Computed values

We ran HSE06+D3(BJ) on a (11-20)-oriented slab of HgMgI2 (about 8 Å thick (on the ordered crystal's own axes), with Br for the outermost I) and found that its calculated minimum direct energy gap is 2.584 eV.